Simulation summary

Calculations on interstitial magnesium in beta-Si₃N₄ (charge +2) with DFT-HSE06 (remark: rough, as an atom is too loosely held to be harmonic) yield a stretching force constant between magnesium and each of its 6 nearest nitrogen atoms of -0.8 eV/Å².